{"compound": "WMnAl2O8", "space_group": "Cmmm", "method": "DFT-PBEsol", "incompressibility [GPa]": 216}
{"compound": "Gd7RuI12", "space_group": "R-3", "method": "SevenNet-l3i5+D3(BJ) (machine-learned potential)", "incompressibility [GPa]": 22}
{"compound": "AlCrTi4C2", "space_group": "P-6m2", "method": "DFT-PBEsol", "incompressibility [GPa]": 146}
{"compound": "Cd4HgSSe4", "space_group": "Imm2", "method": "DFT-PBEsol", "incompressibility [GPa]": 54}